* gaseous Ru(NMe2)⁻, triplet, anion of: (dimethylamido)ruthenium: PBE0-D3(BJ)//ωB97X-D3(BJ) (remark: the singlet is spin-contaminated, so the true gap is probably about twice this) singlet–triplet electronic energy gap (ES − ET) 0.40 eV
* gaseous Mo(EtCp)2H⁺, triplet, cation of: bis(ethylcyclopentadienyl)hydridomolybdenum: ωB97M-V//ωB97X-D3(BJ) (remark: a ground state's spin is unsure) singlet–triplet electronic energy gap (ES − ET) 0.02 eV
* gaseous CrO2F⁻, triplet, anion of: fluorodioxochromium: PBE0-D3(BJ)//ωB97X-D3(BJ) (remark: the singlet is spin-contaminated, so the true gap may differ much) singlet–triplet electronic energy gap (ES − ET) 0.32 eV
* gaseous TaMe2⁻, triplet, anion of: dimethyltantalum: PBE0-D3(BJ)//ωB97X-D3(BJ) (remark: the singlet is spin-contaminated, so the true gap is probably about twice this; a ground state's spin is unsure) singlet–triplet electronic energy gap (ES − ET) 0.21 eV
* gaseous NiF(dmap), name: (1-dimethylamino-2-propoxo)fluoronickel: B2GP-PLYP-D3(BJ)//ωB97X-D3(BJ) (remark: the singlet is spin-contaminated, so the true gap may differ much) singlet–triplet electronic energy gap (ES − ET) 0.50 eV
* gaseous RhF(OH)⁺, triplet, cation of: fluoro(hydroxo)rhodium: r2SCAN-D4//ωB97X-D3(BJ) (remark: the singlet is spin-contaminated, so the true gap is probably about twice this) singlet–triplet electronic energy gap (ES − ET) 0.23 eV
* gaseous Rh(EtCp), name: (ethylcyclopentadienyl)rhodium: B2GP-PLYP-D3(BJ)//ωB97X-D3(BJ) (remark: the singlet is spin-contaminated, so the true gap is probably about twice this) singlet–triplet electronic energy gap (ES − ET) 0.25 eV
* gaseous TaCl3Br⁻, triplet, anion of: bromotrichlorotantalum: PBE0-D3(BJ)//ωB97X-D3(BJ) (remark: the singlet is spin-contaminated, so the true gap may differ much; a ground state's spin is unsure) singlet–triplet electronic energy gap (ES − ET) 0.23 eV
* gaseous RuHCl2⁻, triplet, anion of: dichlorohydridoruthenium: PBE0-D3(BJ)//ωB97X-D3(BJ) (remark: the singlet is spin-contaminated, so the true gap is probably about twice this) singlet–triplet electronic energy gap (ES − ET) 0.33 eV
* gaseous SiPh⁻, triplet, anion of: phenylsilicon: B2GP-PLYP-D3(BJ)//ωB97X-D3(BJ) (remark: the singlet is spin-contaminated, so the true gap is probably about twice this) singlet–triplet electronic energy gap (ES − ET) 0.20 eV
* gaseous Ta(NEtMe)2⁻, triplet, anion of: bis(ethylmethylamido)tantalum: r2SCAN-D4//ωB97X-D3(BJ) (remark: the singlet is spin-contaminated, so the true gap is probably about twice this; a ground state's spin is unsure) singlet–triplet electronic energy gap (ES − ET) -0.02 eV
* gaseous TiCl2I⁻, triplet, anion of: dichloroiodotitanium: ωB97M-V//ωB97X-D3(BJ) (remark: the singlet is spin-contaminated, so the true gap is probably about twice this) singlet–triplet electronic energy gap (ES − ET) 0.31 eV
* gaseous W(PF3)2, name: bis(trifluorophosphine)tungsten: B2GP-PLYP-D3(BJ)//ωB97X-D3(BJ) (remark: the singlet is spin-contaminated, so the true gap may differ much) singlet–triplet electronic energy gap (ES − ET) 0.17 eV
* gaseous W(O)Me2, name: dimethyloxotungsten: r2SCAN-D4//ωB97X-D3(BJ) (remark: a ground state's spin is unsure) singlet–triplet electronic energy gap (ES − ET) 0.15 eV
* gaseous TiCl⁻, triplet, anion of: titanium monochloride: r2SCAN-D4//ωB97X-D3(BJ) (remark: the singlet is spin-contaminated, so the true gap is probably about twice this) singlet–triplet electronic energy gap (ES − ET) 0.51 eV
* gaseous TiCl2Br⁻, triplet, anion of: bromodichlorotitanium: ωB97M-V//ωB97X-D3(BJ) (remark: the singlet is spin-contaminated, so the true gap is probably about twice this) singlet–triplet electronic energy gap (ES − ET) 0.28 eV